First-principles data

At the LAK ΔSCF on r2SCAN geometries level, an In atom (with a share of the trapped electrons; neighbours O at 2.12, 2.18, 2.26 and 2.45 Å; nearest metal Ga at 3.10 Å; 1.76 Å from the defect) at an O vacancy (charge 0; the missing O was bonded to 2 In and 1 Ga; nearest metals In at 1.5 Å, In at 1.8 Å, Ga at 2.2 Å, In at 3.6 Å and Ga at 3.7 Å) in a-InGaZnO (In:Ga:Zn = 3:2:1) (remark: not checked against measurements; a learned potential made the glass; the structure isn't a minimum in HSE06) shows an In 3d core-level binding energy shift relative to the In average in the defect-free film of -0.23 eV.
At the HSE06 ΔSCF on r2SCAN geometries level, an In atom (with a share of the trapped electrons; neighbours O at 2.16, 2.18, 2.19, 2.25 and 2.53 Å; nearest metal In at 2.85 Å; 3.92 Å from the defect) at interstitial H (charge -1; as a hydroxyl; nearest metals In at 2.6 Å, In at 2.7 Å, In at 2.8 Å, In at 3.5 Å and In at 3.6 Å) in In2O3 (amorphous) (remark: not checked against measurements; a learned potential made the glass; the structure isn't a minimum in HSE06; it may ionize in a larger cell; metals trap two of the electrons, and in HSE06 such forms are almost never as stable as charge +1; includes a lasting rearrangement of the glass; without the cell's charged background, about 0.2 eV higher per unit of positive charge) shows an In 3d core-level binding energy shift relative to the In average in the defect-free film of -0.14 eV.
At the LAK ΔSCF on r2SCAN geometries level, an In atom (neighbours O at 2.04, 2.07, 2.09, 2.09 and 2.32 Å; nearest metal Zn at 3.06 Å) in a-InGaZnO (In:Ga:Zn = 2:3:1) (undefected host, quenched structure no. 4) (remark: not checked against measurements; a learned potential made the glass) shows an In 3d core-level binding energy shift relative to the In average in the defect-free film of -0.29 eV.
According to LAK ΔSCF on r2SCAN geometries, an In atom (with a share of the trapped electrons; neighbours O at 2.12, 2.14, 2.20 and 2.25 Å; H at 1.80 Å; nearest metal In at 3.10 Å; 1.8 Å from the defect) at an O vacancy with one H 2.6 Å away (charge -1; as H on metal; the missing O was bonded to 2 In and 1 Ga; the metals nearest to the vacant site are Ga at 1.6 Å, In at 1.9 Å, In at 2.0 Å, Ga at 3.6 Å and In at 3.7 Å) in amorphous In-Ga-O with In:Ga = 1:1 (remark: not checked against measurements; a learned potential made the glass; metals trap two of the electrons, and in HSE06 such forms are almost never as stable as charge +1; without the cell's charged background, about 0.2 eV higher per unit of positive charge) has an In 3d core-level binding energy shift relative to the In average in the defect-free film of -0.59 eV.
At the r2SCAN ΔSCF on HSE06 geometries level, an In atom (bonded to 4 O at 2.02 to 2.08 Å; 2.1 Å from the defect's centre; 3.7 Å into the amorphous In2O3 from the interface) at an O vacancy with added 2 H (charge +4; 5.2 Å into the amorphous In2O3 from the interface) in a stack of a-HfO2 on a-In2O3 (remark: atoms' shifts narrowly missed their lab check; one small model of the interface; includes a wider rearrangement of the stack; an unsure alignment; the passivant doesn't stay bonded at the defect) shows an In 3d CLS vs. the same atom with the defect absent of 0.32 eV.
According to r2SCAN ΔSCF, an In atom (with a share of the trapped electrons; neighbours O at 2.17, 2.28, 2.36, 2.36 and 2.37 Å; nearest metal In at 2.85 Å; 2.47 Å from the defect) at interstitial H (charge -1; as a hydroxyl; nearest metals Zn at 2.3 Å, In at 2.5 Å, Zn at 2.5 Å, In at 2.7 Å and In at 3.0 Å) in amorphous In-Ga-Zn oxide (In:Ga:Zn = 3:1:1) (remark: not checked against measurements; a learned potential made the glass; metals trap two of the electrons, and in HSE06 such forms are almost never as stable as charge +1; without the cell's charged background, about 0.2 eV higher per unit of positive charge) has an In 3d core-level binding energy shift relative to the In average in the defect-free film of 0.07 eV.
According to LAK ΔSCF on r2SCAN geometries, an In atom (with a share of the trapped electrons; neighbours O at 2.11, 2.11 and 2.19 Å; nearest metal Ga at 2.62 Å; 1.33 Å from the defect) at an O vacancy with one H 2.7 Å away (charge -1; as H on metal; the missing O was bonded to 1 In, 1 Ga and 1 Zn; the metals nearest to the vacant site are In at 1.3 Å, Ga at 1.6 Å, Zn at 2.7 Å, In at 3.1 Å and Ga at 3.4 Å) in a-InGaZnO4 obtained at a quenching rate of 270 K ps⁻¹ (remark: not checked against measurements; a learned potential made the glass; metals trap two of the electrons, and in HSE06 such forms are almost never as stable as charge +1; without the cell's charged background, about 0.2 eV higher per unit of positive charge) has an In 3d core-level binding energy shift relative to the In average in the defect-free film of -0.04 eV.
At the LAK ΔSCF on r2SCAN geometries level, an In atom (neighbours O at 2.07, 2.09, 2.09, 2.16 and 2.24 Å; nearest metal Zn at 2.98 Å; 2.87 Å from the defect) at interstitial H (charge +1; as a hydroxyl; nearest metals Ga at 2.5 Å, In at 2.6 Å, In at 2.6 Å, In at 2.9 Å and In at 3.1 Å) in a-InGaZnO (In:Ga:Zn = 5:1:3) (remark: not checked against measurements; a learned potential made the glass; without the cell's charged background, about 0.2 eV higher per unit of positive charge) shows an In 3d core-level binding energy shift relative to the In average in the defect-free film of 0.19 eV.